Computed values

(Ca, Mo) co-doped monoclinic ZrO₂ (P21/c) with 6.25% Ca and 6.25% Mo on the cation sites, fully relaxed Zr₂₈Ca₂Mo₂O₆₄ supercell, one special quasi-random structure by r2SCAN+rVV10 -> mean Born effective charge of Ca 2.58 e, mean Born effective charge of Zr 5.35 e, mean Born effective charge of Mo 6.58 e, mean Born effective charge of O -2.63 e